Simulation summary

- La2Rh3Al in R-3m, no. 166: DFT-PBEsol bulk modulus B 125 GPa